DFT results

Crystal	Symmetry	System	Functional	Remark	Result
CuDy3GeS7	P63	-	DFT (r2SCAN)	signs depend on the cell's orientation	piezoelectric coefficient e14 0.07 C m⁻²; piezoelectric coefficient e15 0.27 C m⁻²; piezoelectric coefficient e31 0.33 C m⁻²; piezoelectric coefficient e33 -1.77 C m⁻²
NbBaO3	P63/mmc	mobile holes (h⁺)	r²SCAN with spin–orbit coupling	The undoped crystal's own electrons and holes change the coefficient by 10 μV/K or more up to 10¹⁹ per cm³ at 300 K, up to 10²⁰ at 600 K and up to 10²⁰ at 900 K, and the second set's often at heavier doping and lower temperature too. Those values hang on the gap, and on giving electrons and holes the same relaxation time. r2SCAN usually makes a gap too narrow. HSE06 gives these bands a gap of 0.84 eV	Seebeck coefficient (1e+18 cm⁻³ doping, 300 K) 93 μV K⁻¹; Seebeck coefficient (1e+19 cm⁻³ doping, 300 K) 189 μV K⁻¹; Seebeck coefficient (1e+20 cm⁻³ doping, 300 K) 164 μV K⁻¹; Seebeck coefficient (1e+21 cm⁻³ doping, 300 K) 49 μV K⁻¹